First-principles data

According to learned potential, on a structure that it relaxed and DFT didn't, the (0001) surface of Ru2Os2B3 in R3m has a MLIP adsorption energy of N (MLIP-relaxed structure, no DFT relaxation) of -0.59 eV, a MLIP adsorption energy of O (MLIP-relaxed structure, no DFT relaxation) of 0.13 eV and an E_ads(N) − E_ads(O) from an MLIP (MLIP-relaxed structure, no DFT relaxation) of -0.73 eV.
At the learned potential, on a structure that it relaxed and DFT didn't level, the (11-21) surface of intermetallic Y3CuAg2In3 in P-62m, No. 189 shows a MLIP adsorption energy of N (MLIP-relaxed structure, no DFT relaxation) of -1.10 eV.
At the learned potential, on a structure that it relaxed and DFT didn't level, the (001) surface of intermetallic Rh5AuBe4 in P4/mmm, No. 123 shows a MLIP adsorption energy of N (MLIP-relaxed structure, no DFT relaxation) of -0.88 eV, a MLIP adsorption energy of O (MLIP-relaxed structure, no DFT relaxation) of 0.09 eV and an E_ads(N) − E_ads(O) from an MLIP (MLIP-relaxed structure, no DFT relaxation) of -0.96 eV.
At the learned potential, on a structure that it relaxed and DFT didn't level, the (101) surface of holmium technetium silicide (HoTcSi) in Pnma, No. 62 shows a MLIP adsorption energy of N (MLIP-relaxed structure, no DFT relaxation) of -1.51 eV.
According to learned potential, on a structure that it relaxed and DFT didn't, the (11-20) surface of tungsten molybdenum carbide (W2MoC3) in R32, No. 155 has a MLIP adsorption energy of N (MLIP-relaxed structure, no DFT relaxation) of -1.20 eV.
At the learned potential, on a structure that it relaxed and DFT didn't level, the (001) surface of ThCr2Si2-type CeIr2Si2 shows a MLIP adsorption energy of N (MLIP-relaxed structure, no DFT relaxation) of -1.41 eV, a MLIP adsorption energy of O (MLIP-relaxed structure, no DFT relaxation) of -2.30 eV and an E_ads(N) − E_ads(O) from an MLIP (MLIP-relaxed structure, no DFT relaxation) of 0.89 eV.